Calculated properties

r2SCAN predicts that Ba$_2$KAsO$_5$ in #71 (remark: doubtful: two programs disagree under PBEsol) has a lowest zone-center optical phonon frequency (negative if imaginary) of -242.6 1/cm.
SCAN+rVV10 gives ZrLaBa$_2$O$_6$ in #12 (at a pressure of 4 GPa) an atomic volume of 16.1 Å3/atom.